Calculated properties

Calculations on the (10-10) surface of MoCo5 [P-62m] (7.5 Å film) with PBEsol yield a net spin moment of 0.83 μ_B/atom.
Calculations on the (010) face of NiCu2O3 [Pmmn, no. 59] (14.0 Å thick layer) with LDA (remark: not the ground state; doubtful) yield a workfunction of 5.11 eV.
Calculations on the (110) face of Al4Ga4Mg5 [I4/m, no. 87] (7.7 Å thick layer) with HSE06 (remark: doubtful) yield a density of states N(E) averaged over approximately E_F ± 0.2 eV of 0.291 states/eV per atom.
Calculations on the (10-10) surface of HfRhAs [P-62m] (17.2 Å film) with HSE06 yield a computed energy band gap of 0.00 eV.
Calculations on NbW3CoNi3Ge4 [Pm] with PBEsol yield a volume of 13.4 Å^3/atom.
With PET-MAD-S 1.6 (machine-learned potential), we obtain for a neutral Pt-on-Sb antisite in PtSiSb [Pbca] (24-atom cell, from the pure elements) a defect formation enthalpy ΔH_f of 0.99 eV.
With HSEsol, we obtain for the (110) face of AlRu4Ta2Ti [P4/mmm, no. 123] (8.7 Å thick layer) a workfunction of 4.72 eV.
Calculations on Ga4AuZn3Mg2Sr2 [Cm, no. 8] with r2SCAN yield a calculated density of 5.963 g/cc, a nearest-neighbor distance averaged over all atoms of 2.718 Å, a unit-cell edge length a of 16.75 Å, a lattice parameter b of 4.382 Å, a cell length c of 7.635 Å and a β (conventional cell) of 117.1 °.
With AM05, we obtain for a Fe-on-Ge substitution in Zr3GeO8 [I-42m, no. 121] (1 of 4 replaced) (remark: doubtful: it includes the strain energy of another functional's geometry) a substitutional energy of 2.26 eV.
Calculations on the (100) face of Cd5Se3Te2 [I-4m2, no. 119] (4.4 Å thick layer) with r2SCAN yield a conduction band minimum below the vacuum level of 3.60 eV.
Calculations on a La-on-Sc substitution in ZnNiRuSc [F-43m, no. 216] (1 of 8 replaced) with mBEEF yield a density of states N(E) averaged over approximately E_F ± 0.4 eV of 0.552 states/eV per atom.
With MACE-MPA-0 (machine-learned potential), we obtain for Cu8Fe [I4/mmm, no. 139] (remark: not the ground state) a volume of 12.1 Å^3/atom.